DFT results

Within DFT-r2SCAN, intermetallic CrCo4Ga3 (P4/mmm, no. 123) (16 GPa) is found to have an average DOS within approximately ±0.2 eV of the Fermi level of 0.429 states/eV per atom, a spin polarization near E_F of 54.10 %, a max. atomic spin moment m_s of 1.687 Bohr magnetons and an atomic orbital magnetic moment (most magnetic element) of -0.001 Bohr magnetons.
KrF2 (krypton(II) fluoride) (Fm-3m, no. 225) (4 GPa) was studied in rVV10 (remark: doubtful: a missing or small moment may come from starting with too little spin, or none), where its average DOS within approximately ±0.2 eV of the Fermi level equals 2.830 states/eV per atom, its ⟨v_F⟩ equals 1.033 10⁵ m/s and its enthalpy with the I4/mmm phase taken as zero equals 653.9 meV per atom.
intermetallic Al5PtCo2 (I4/mmm, no. 139) was studied in optPBE-vdW, where its average DOS within approximately ±0.2 eV of the Fermi level equals 0.531 states/eV per atom, its G_VRH equals 49.58 GPa, its VRH Young's modulus equals 133.2 GPa, its single-crystal elastic constant C11 equals 238.8 GPa, its single-crystal elastic constant C12 equals 80.76 GPa and its single-crystal elastic constant C13 equals 126.0 GPa.
Mn2B (dimanganese boride) (I4/mcm, no. 140) (uniaxial [100] strain of +3%) was studied in BEEF-vdW, where its average DOS within approximately ±0.2 eV of the Fermi level equals 0.892 states/eV per atom, its strain energy per atom equals 8.992 meV per atom and its tension-positive uniaxial stress equals 10.81 GPa.
Within LAK, the titanium platinum ruthenium silicide TiPtRu2Si4 (Pm, no. 6) is found to have an average DOS within approximately ±0.2 eV of the Fermi level of 0.169 states/eV per atom.
intermetallic Ba2PdAg3Ga4 (P-4m2, no. 115) was studied in DFT-r2SCAN, where its average DOS within approximately ±0.2 eV of the Fermi level equals 0.532 states/eV per atom.
Within r2SCAN+rVV10, Hf5Pt4Au (P4/mmm) is found to have an average DOS within approximately ±0.2 eV of the Fermi level of 0.806 states/eV per atom.
Within PBEsol+SOC, NiPt2 (Cmmm) is found to have an average DOS within approximately ±0.2 eV of the Fermi level of 1.685 states/eV per atom, a max. atomic spin moment m_s of 0.568 Bohr magnetons and a highest atom-resolved orbital moment m_L in absolute value of 0.081 Bohr magnetons.